{"formula": "adsorbed CH3OH on chd-precovered (1.9 nm⁻²) Ru(0001)", "case": "1.59 nm² cell, chd: 1,3-cyclohexadiene", "xc": "rev-vdW-DF2", "total net Bader charge summed over the adsorbate atoms [e]": -0.03, "work function change upon adsorption, ΔΦ [eV]": -0.04, "highest harmonic vibrational frequency of the adsorbate [cm⁻¹]": 3358}